DFT results

According to DFT-HSE06, karelianite (V$_2$O$_3$) (remark: doubtful) has a calculated band gap of 0.7 eV. Experiment gives V2O3 (phase not stated) a band gap of 0.66 eV (70 K).

According to DFT-r2SCAN, a neutral missing C atom in orthorhombic Ti$_3$GaC in No. 65 (30-atom cell, from the pure elements) has a formation energy E$_f$ of 2.7 eV.

At the DFT-HSE06 level, a cubic TiRhCuSn(1 1 0) slab in No. 216 (4.4 Å film) (remark: doubtful: it includes the strain energy of another functional's geometry) shows a specific surface energy of 1.6 J/m2.

According to SevenNet-l3i5 (machine-learned potential), rhombohedral KRuO$_3$ in No. 166 has a G$_{VRH}$ of 19.40 GPa, a Young's modulus (Voigt–Reuss–Hill average) of 52.91 GPa, a C$_{11}$ of 131.8 GPa, a C$_{12}$ of 94.30 GPa, a C$_{13}$ of 31.04 GPa and a C$_{33}$ of 69.77 GPa.

At the DFT (LDA) level, an Au dopant on a Pd site (4-fold site) in orthorhombic La$_2$Pd$_3$AgP$_4$ in No. 21 (1 in 9) shows a density of states N(E) averaged over approximately E$_F$ ± 0.4 eV of 0.343 states/eV per atom.

At the PBEsol+DMFT level, D022 NbAl$_3$ shows a maximum long-time d-shell magnetic moment in the paramagnetic phase of 0.023 μ_B and an instantaneous d-shell moment (maximum over sites) of 1.700 μ_B.

At the PET-OMAD-S (machine-learned potential) level, Cd substituting for Au in Lu2Au2In in P4/mbm (1 in 12) shows an energy of substitution of 1.0 eV.

According to BEEF-vdW, an Ag dopant on a Cu site in 2H-CuAlO$_2$ in No. 194 (1 in 8) (remark: doubtful: it includes the strain energy of another functional's geometry) has an energy of substitution of 0.6 eV.

At the WC level, orthorhombic ordered SnGe$_{0.5}$Si$_{1.5}$C in No. 25 (remark: doubtful: it includes the strain energy of another functional's geometry) shows a ΔE$_{mix}$ vs. Pmm2 Ge$_3$Si$_3$C$_2$ and Pmm2 Sn$_3$Si$_3$C$_2$ of 56.77 meV/atom.

At the DFT-PBEsol level, a Zr dopant on an Ir site in B2 IrAl (1 in 16) shows an energy of substitution of 2.8 eV.

According to DFT (LDA), WC-type TaN has a density of states N(E) averaged over approximately E$_F$ ± 0.2 eV of 0.038 states/eV per atom.

At the DFT-HSE06 level, the (110) surface of Ru2IrSi3 in P4/mmm (4.2 Å film) (remark: doubtful: it includes the strain energy of another functional's geometry) shows a specific surface energy of 1.5 J/m2.

According to r2SCAN+SOC, a P dopant on a B site in tetragonal LaIr$_4$B$_4$ in No. 86 (1 in 16) (remark: doubtful: it includes the strain energy of another functional's geometry) has an energy of substitution of 0.5 eV.

At the DFT-r2SCAN level, a S dopant on a Te site (site 3 of 3) in monoclinic Y$_8$Sb$_3$Te$_4$ in No. 12 (1 in 8) shows an energy of substitution of -1.3 eV.

According to HSE06+D3(BJ), a sheet of TaSe2 in P-6m2 (3 layers) has a density of states N(E) averaged over approximately E$_F$ ± 0.2 eV of 0.651 states/eV per atom.

At the DFT-HSE06 level, an orthorhombic YSO(1 1 0) slab in No. 64 (10.2 Å film) shows a calculated smallest valence-to-conduction band gap at the same k-point of 2.939 eV.